{"formula": "LiTiO2", "sg": "C2/m", "xc": "PBEsol", "mean atomic volume [Å³/atom]": 8.7}
{"formula": "intermetallic Fe3Pd2Pt", "sg": "Cmmm, no. 65", "xc": "r2SCAN", "mean atomic volume [Å³/atom]": 13.8}